We ran AM05 on the (101) surface of Pd5AgZn4 (P4/mmm) (11.4 Å film) and found that its work function is 3.77 eV. When V6RhCo (Pm-3) is calculated with DFT-r2SCAN, the density of states within about 0.4 eV of the Fermi level is 0.916 states/eV per atom.